{"formula": "SnSSe", "sg": "P2/m", "case": "nanosheet, 1L", "xc": "PBEsol+D3", "CBM depth below vacuum [eV]": 5.23}
{"formula": "B1 indium mononitride", "case": "neutral In vacancy, 32-atom supercell, N-rich conditions", "xc": "PET-OMAD-S (machine-learned potential)", "defect formation energy [eV]": 4.07}